Computed values

Q: What does r2SCAN give for a H interstitial defect complexed with Hf-site Ti in baddeleyite-type hafnia (ground-state configuration in each charge state) (remark: the supercell may bias an open shell's anisotropy; not checked against measurements)?
A: The P_min (q = 0), lowest principal value of the elastic dipole tensor Pij (P > 0 for expansion) is -5.0 eV, the second-largest principal component of the elastic dipole tensor for charge state 0 (positive if the defect expands the lattice) is -4.1 eV and the largest principal value of the elastic dipole tensor in charge state 0 (positive for lattice expansion) is 0.6 eV.

Task: estimate the DD-r2SCAN result for an O interstitial defect complexed with Al on a lattice site in silicon-I (ground-state configuration in each charge state).
Answer: lowest principal value of the defect elastic dipole, q = +1, Fermi energy at the valence-band maximum (expansion positive) -9.1 eV, intermediate principal value of the elastic dipole tensor (positive = expansive) for charge state +1, Fermi level at the VBM 11.3 eV and most positive principal value of the elastic dipole tensor for charge state +1, Fermi level pinned at the VBM (positive for an expansive defect) 13.9 eV